First-principles data

rhombohedral sodium indium bromide NaInBr3 (R3) was studied in r²SCAN+rVV10, where its formation energy per atom equals -1.23 eV atom⁻¹.
cubic tantalum chromium nitride Ta3Cr3N (Fd-3m) was studied in r2SCAN, where its formation energy per atom equals -0.41 eV atom⁻¹.
orthorhombic platinum scandium oxide Pt3ScO6 (Cmmm) was studied in r2SCAN, where its formation energy per atom equals -1.33 eV atom⁻¹.
rhombohedral intermetallic Sr3Ni2Rh7 (R-3m) was studied in r2SCAN, where its formation energy per atom equals -0.18 eV atom⁻¹.
Within r2SCAN, tetragonal intermetallic Nb14MoRh (P4/mmm) is found to have a formation energy per atom of -0.10 eV atom⁻¹.
Within r2SCAN, Y2O2(CO3) (Ama2) is found to have a formation energy per atom of -3.06 eV atom⁻¹.
Within r2SCAN, tetragonal intermetallic IrAgIn4 (I4/mcm) is found to have a formation energy per atom of -0.15 eV atom⁻¹.
Within r2SCAN, monoclinic LaOsGeSi (P2_1/m) is found to have a formation energy per atom of -0.80 eV atom⁻¹.